Computed values

Within PBE, the Bi_Se defect (3-fold site) in ordered Sb2Se1.5Te1.5 (P-1, no. 2) (1/9 substitution) is found to have a substitutional energy of 0.61 eV.
a Nb3Mo4(001) slab (C2/m, no. 12) (14.2 Å thick) was studied in PBE+rVV10L, where its work function equals 3.74 eV.